Simulation summary

formula  space group  method  formation energy per atom [eV per atom]
orthorhombic ordered Ga0.75Al0.25As0.25P0.5Sb0.25  #25  PET-OMat-S (machine-learned potential)  -0.33